DFT results

Compound; Space group; Method; Lowest ω_opt(Γ) (< 0 if imaginary) [cm^-1]; Directionally averaged lattice thermal conductivity κ_L at 300 K [W/mK]; Phonon thermal conductivity κ_ph in the plane normal to c at 300 K [W/mK]; κ_L along the c axis at 300 K [W/mK]; Mean phonon thermal conductivity κ_ph at 300 K, excluding phonon-isotope scattering [W/mK]
SrCaNCl; R3m; PET-MAD-S 1.6 (machine-learned potential); 122.1; 4.342; 5.236; 2.554; 4.422